{"compound": "BaIn₂Te₂S₂", "space_group": "Cccm, No. 66", "method": "r2SCAN + spin-orbit coupling", "magnitude of the valence-band spin splitting [meV]": 0.00, "spin-splitting coefficient αVB [eV Å]": 0.00, "spin splitting ΔCB [meV]": 0.00, "CB spin-splitting coefficient α [eV Å]": 0.00}
{"compound": "AgPdSbS₃", "space_group": "P2₁2₁2₁, No. 19", "method": "r2SCAN + spin-orbit coupling", "magnitude of the valence-band spin splitting [meV]": 17, "spin splitting ΔCB [meV]": 5}
{"compound": "C₇H₂NBr₃", "space_group": "P2₁/m, No. 11", "method": "r2SCAN + spin-orbit coupling", "magnitude of the valence-band spin splitting [meV]": 0.00, "spin-splitting coefficient αVB [eV Å]": 0.00, "spin splitting ΔCB [meV]": 0.00, "CB spin-splitting coefficient α [eV Å]": 0.00}
{"compound": "ZnTe", "space_group": "P6₄22, No. 181", "method": "r2SCAN + spin-orbit coupling", "magnitude of the valence-band spin splitting [meV]": 120, "spin-splitting coefficient αVB [eV Å]": 0.47, "spin splitting ΔCB [meV]": 0.00}
{"compound": "Cs₂AgZn₂F₇", "space_group": "I4/mmm, No. 139", "method": "r2SCAN + spin-orbit coupling", "magnitude of the valence-band spin splitting [meV]": 0.00, "spin-splitting coefficient αVB [eV Å]": 0.00, "spin splitting ΔCB [meV]": 0.00, "CB spin-splitting coefficient α [eV Å]": 0.00}
{"compound": "CaAcTcN₄", "space_group": "P2₁/m, No. 11", "method": "r2SCAN + spin-orbit coupling", "magnitude of the valence-band spin splitting [meV]": 0.00, "spin-splitting coefficient αVB [eV Å]": 0.00, "spin splitting ΔCB [meV]": 0.00, "CB spin-splitting coefficient α [eV Å]": 0.00}
{"compound": "PbCdI₄", "space_group": "C2/m, No. 12", "method": "r2SCAN + spin-orbit coupling", "magnitude of the valence-band spin splitting [meV]": 0.00, "spin-splitting coefficient αVB [eV Å]": 0.00, "spin splitting ΔCB [meV]": 0.00, "CB spin-splitting coefficient α [eV Å]": 0.00}
{"compound": "Bi₂Cu₂O₂TeS", "space_group": "P4mm, No. 99", "method": "r2SCAN + spin-orbit coupling", "magnitude of the valence-band spin splitting [meV]": 0.00, "spin-splitting coefficient αVB [eV Å]": 0.12, "spin splitting ΔCB [meV]": 0.00, "CB spin-splitting coefficient α [eV Å]": 0.09}
{"compound": "Cs2PdHg2H4", "space_group": "I4/mmm", "method": "r2SCAN + spin-orbit coupling", "magnitude of the valence-band spin splitting [meV]": 0.00, "spin-splitting coefficient αVB [eV Å]": 0.00, "spin splitting ΔCB [meV]": 0.00, "CB spin-splitting coefficient α [eV Å]": 0.00}
{"compound": "ordered K₀.₅Na₁.₅AuSb", "space_group": "Pm, No. 6", "method": "r2SCAN + spin-orbit coupling", "magnitude of the valence-band spin splitting [meV]": 0.00, "spin splitting ΔCB [meV]": 12, "CB spin-splitting coefficient α [eV Å]": 0.54}
{"compound": "RbRe₃Br₁₀", "space_group": "C2/m, No. 12", "method": "r2SCAN + spin-orbit coupling", "magnitude of the valence-band spin splitting [meV]": 0.00, "spin-splitting coefficient αVB [eV Å]": 0.00, "spin splitting ΔCB [meV]": 0.00, "CB spin-splitting coefficient α [eV Å]": 0.00}
{"compound": "Fr₂KYI₆", "space_group": "Fm-3m, No. 225", "method": "r2SCAN + spin-orbit coupling", "magnitude of the valence-band spin splitting [meV]": 0.00, "spin-splitting coefficient αVB [eV Å]": 0.00, "spin splitting ΔCB [meV]": 0.00, "CB spin-splitting coefficient α [eV Å]": 0.00}
{"compound": "BiInTeO₆", "space_group": "P-31c, No. 163", "method": "r2SCAN + spin-orbit coupling", "magnitude of the valence-band spin splitting [meV]": 0.00, "spin-splitting coefficient αVB [eV Å]": 0.00, "spin splitting ΔCB [meV]": 0.00, "CB spin-splitting coefficient α [eV Å]": 0.00}
{"compound": "Na6BaI8", "space_group": "Fm-3m", "method": "r2SCAN + spin-orbit coupling", "magnitude of the valence-band spin splitting [meV]": 0.00, "spin-splitting coefficient αVB [eV Å]": 0.00, "spin splitting ΔCB [meV]": 0.00, "CB spin-splitting coefficient α [eV Å]": 0.00}
{"compound": "CuTaPS₅", "space_group": "P-1, No. 2", "method": "r2SCAN + spin-orbit coupling", "magnitude of the valence-band spin splitting [meV]": 0.00, "spin-splitting coefficient αVB [eV Å]": 0.00, "spin splitting ΔCB [meV]": 0.00, "CB spin-splitting coefficient α [eV Å]": 0.00}
{"compound": "BaCuP", "space_group": "P-6m2", "method": "r2SCAN + spin-orbit coupling", "magnitude of the valence-band spin splitting [meV]": 0.00, "spin splitting ΔCB [meV]": 47}
{"compound": "SrAg₆O₄", "space_group": "Pnna, No. 52", "method": "r2SCAN + spin-orbit coupling", "magnitude of the valence-band spin splitting [meV]": 0.00, "spin-splitting coefficient αVB [eV Å]": 0.00, "spin splitting ΔCB [meV]": 0.00, "CB spin-splitting coefficient α [eV Å]": 0.00}
{"compound": "LiCN", "space_group": "Pnma", "method": "r2SCAN + spin-orbit coupling", "magnitude of the valence-band spin splitting [meV]": 0.00, "spin-splitting coefficient αVB [eV Å]": 0.00, "spin splitting ΔCB [meV]": 0.00, "CB spin-splitting coefficient α [eV Å]": 0.00}
{"compound": "C₇H₁₂N₂O₂", "space_group": "P-1, No. 2", "method": "r2SCAN + spin-orbit coupling", "magnitude of the valence-band spin splitting [meV]": 0.00, "spin-splitting coefficient αVB [eV Å]": 0.00, "spin splitting ΔCB [meV]": 0.00, "CB spin-splitting coefficient α [eV Å]": 0.00}
{"compound": "Cs₂CaCl₃F", "space_group": "Immm, No. 71", "method": "r2SCAN + spin-orbit coupling", "magnitude of the valence-band spin splitting [meV]": 0.00, "spin-splitting coefficient αVB [eV Å]": 0.00, "spin splitting ΔCB [meV]": 0.00, "CB spin-splitting coefficient α [eV Å]": 0.00}
{"compound": "Bi₅Nb₃O₁₅", "space_group": "Pnc2, No. 30", "method": "r2SCAN + spin-orbit coupling", "magnitude of the valence-band spin splitting [meV]": 0.00, "spin splitting ΔCB [meV]": 0.00}
{"compound": "IOF₃", "space_group": "P2₁2₁2₁, No. 19", "method": "r2SCAN + spin-orbit coupling", "magnitude of the valence-band spin splitting [meV]": 8, "spin-splitting coefficient αVB [eV Å]": 0.07, "spin splitting ΔCB [meV]": 520}
{"compound": "C₁₂H₂₆N₆O₈", "space_group": "P-1, No. 2", "method": "r2SCAN + spin-orbit coupling", "magnitude of the valence-band spin splitting [meV]": 0.00, "spin-splitting coefficient αVB [eV Å]": 0.00, "spin splitting ΔCB [meV]": 0.00, "CB spin-splitting coefficient α [eV Å]": 0.00}
{"compound": "Ba₂InAsS₅", "space_group": "Cmc2₁, No. 36", "method": "r2SCAN + spin-orbit coupling", "magnitude of the valence-band spin splitting [meV]": 7, "spin splitting ΔCB [meV]": 3, "CB spin-splitting coefficient α [eV Å]": 0.25}
{"compound": "TlLuTe2", "space_group": "R-3m", "method": "r2SCAN + spin-orbit coupling", "magnitude of the valence-band spin splitting [meV]": 0.00, "spin-splitting coefficient αVB [eV Å]": 0.00, "spin splitting ΔCB [meV]": 0.00, "CB spin-splitting coefficient α [eV Å]": 0.00}
{"compound": "CsK₂AuO₂", "space_group": "Pnma, No. 62", "method": "r2SCAN + spin-orbit coupling", "magnitude of the valence-band spin splitting [meV]": 0.00, "spin-splitting coefficient αVB [eV Å]": 0.00, "spin splitting ΔCB [meV]": 0.00, "CB spin-splitting coefficient α [eV Å]": 0.00}
{"compound": "C₁₀H₁₁N₃O₂S", "space_group": "Cc, No. 9", "method": "r2SCAN + spin-orbit coupling", "magnitude of the valence-band spin splitting [meV]": 1, "spin splitting ΔCB [meV]": 0.00}
{"compound": "Sr₂ZnTiS₅", "space_group": "Cmc2₁, No. 36", "method": "r2SCAN + spin-orbit coupling", "magnitude of the valence-band spin splitting [meV]": 7, "spin-splitting coefficient αVB [eV Å]": 0.17, "spin splitting ΔCB [meV]": 0.00}
{"compound": "Rb2B4O5(OH)4·H2O", "space_group": "P-1", "method": "r2SCAN + spin-orbit coupling", "magnitude of the valence-band spin splitting [meV]": 0.00, "spin-splitting coefficient αVB [eV Å]": 0.00, "spin splitting ΔCB [meV]": 0.00, "CB spin-splitting coefficient α [eV Å]": 0.00}
{"compound": "VCoSi", "space_group": "F-43m", "method": "r2SCAN + spin-orbit coupling", "magnitude of the valence-band spin splitting [meV]": 6, "spin splitting ΔCB [meV]": 0.00}
{"compound": "CsRh₂F₇", "space_group": "C2/c, No. 15", "method": "r2SCAN + spin-orbit coupling", "magnitude of the valence-band spin splitting [meV]": 0.00, "spin-splitting coefficient αVB [eV Å]": 0.00, "spin splitting ΔCB [meV]": 0.00, "CB spin-splitting coefficient α [eV Å]": 0.00}
{"compound": "C₈H₁₀Cl₂O₂Ru", "space_group": "P-1, No. 2", "method": "r2SCAN + spin-orbit coupling", "magnitude of the valence-band spin splitting [meV]": 0.00, "spin-splitting coefficient αVB [eV Å]": 0.00, "spin splitting ΔCB [meV]": 0.00, "CB spin-splitting coefficient α [eV Å]": 0.00}